Calculated properties

SCAN predicts that BaSrTi2O6 (Fm-3m) (remark: doubtful: it includes the strain energy of another functional's geometry) has an energy of mixing ΔE_mix (reference states: SrTiO3 and BaTiO3, both in space group I4/mcm) of 8.267 meV per atom.